Calculated properties

Q: What does vdW-DF-cx give for LaYAl2O6 [No. 44] (remark: doubtful)?
A: The hole effective mass (harmonic mean over directions) is 1.032 mₑ.

Q: What does LDA give for Ca2Zr3O8 [No. 12] (remark: doubtful)?
A: The hole effective mass (harmonic mean over directions) is 1.964 mₑ.

Task: estimate the SCAN result for In5GaTeSe5 [No. 8].
Answer: hole effective mass (harmonic mean over directions) 0.229 mₑ

Q: What does TASK give for SbNS [No. 14] (remark: doubtful)?
A: The hole effective mass (harmonic mean over directions) is 0.423 mₑ.